With DFT (r2SCAN), we obtain for hexagonal La$_{2}$Ni$_{12}$P$_{7}$ (space group P$\bar{6}$) an optical absorption per unit volume of a small spherical particle in water between 400 and 700 nm of 18 μm²/μm³ and an optical absorption per unit volume of a small spherical particle in water between 700 and 1350 nm of 6.4 μm²/μm³.
Calculations on Ba3Mg3Zn8 (space group Immm) with DFT (r2SCAN) yield an optical absorption per unit volume of a small spherical particle in water between 400 and 700 nm of 19 μm²/μm³ and an optical absorption per unit volume of a small spherical particle in water between 700 and 1350 nm of 4.0 μm²/μm³.